{"formula": "α-cristobalite SiO2(101) with 4.9 single silanols per nm²", "case": "etch step (*O)2SiF2 + SF4(g) → (*O)SiF3 + *OSF3 (SF4 breaking the Si-O back bond; once the site has reacted with 1 HF), 1.63 nm² cell", "xc": "HSE06-D3(BJ)//r2SCAN+rVV10 with a ωB97M-V cluster correction", "remark": "not checked against measurements", "E_ads = E(surface + reactant) − E(surface) − E(reactant) [eV]": -0.46, "ΔE (separated reactants → product) [eV]": 0.47}